Formula; Space group; Case; Method; net magnetization [μB per atom]
PbMn₂Br₆ (lead manganese bromide); C2/m; two-dimensional (2D) nanosheet, 1 layer; r2SCAN+D3(BJ); 1.11
UNI; P4/nmm; -; HSE06+D3(BJ); 0.67
Ti-Pt compound TiPt₂; -; (010)-oriented film, about 8 Å thick, with Ni for the outermost Pt; PBEsol; 0.14
W-Cr compound WCr₂; I4/mmm; (001) slab, 4.4 Å film; r²SCAN; 2.01